DFT results

ordered In0.375Ga0.625N (space group Pm, no. 6), neutral missing Ga atom (site 4 of 5), cell size N_atoms = 32
functional: DFT-PBEsol
remark: doubtful: the moment doesn't fit the electron count, so bands are partly filled on this k-mesh
calculated HOMO-LUMO energy gap ΔEHL: 0.000 eV

Zn3Mg2S3O2 (space group P1, no. 1)
functional: DFT-HSE06
calculated bandgap energy: 3.01 eV

TiPt3Se8 (space group P-3m1), neutral Se vacancy (site 3 of 4), 36-atom cell, from the pure elements
functional: optB88-vdW
remark: doubtful: it includes the strain energy of another functional's geometry
defect formation enthalpy ΔHf: 2.52 eV

high-pressure clinoenstatite (MgSiO3) (space group C2/c), Ge substituting for Si, 1 in 12
functional: DFT-HSE06
remark: doubtful: it includes the strain energy of another functional's geometry
substitution energy: 3.53 eV

SbSeCl (space group R-3m, no. 166), freestanding sheet, layer count 5
functional: HSE06+D3
average nearest-neighbor distance: 2.790 angstrom
thickness t measured between outermost atomic centres: 28.41 angstrom
mean interlayer distance: 6.301 angstrom

PbCs2Cl2Br2 (space group I4/mmm, no. 139), (100) slab, t_film = 8.4 Å
functional: r2SCAN+SOC
ionization potential: 5.52 eV

W2Ba3O9 (space group R-3c, no. 167), Hf-for-Ba substitution, 1 out of 6
functional: r2SCAN0
calculated largest Eg near the Fermi energy: 3.005 eV
calculated HOMO-LUMO energy gap ΔEHL: 2.796 eV

BaIr2B2 (space group I4/mmm), (101) surface, 3.7 Å film
functional: DFT-PBEsol
work function Φ: 4.41 eV

HgCd2Te3 (space group Cm, no. 8), Ga-for-Hg substitution (site 1 of 2), 1 out of 6
functional: DFT-HSE06
calculated largest Eg near the Fermi energy: 0.832 eV
calculated HOMO-LUMO energy gap ΔEHL: 0.000 eV

Zr6AuAg (space group I4/mmm), (100) surface, 6.7 Å film
functional: DFT-r2SCAN
work function Φ: 3.83 eV

Be8Se7O (space group P3m1, no. 156)
functional: DFT-HSE06
median photon energy hν for optical transitions: 7.647 eV

InCsBr3 (space group R-3, no. 148), (10-10) slab, t_film = 7.0 Å
functional: HISS
calculated bandgap energy: 2.21 eV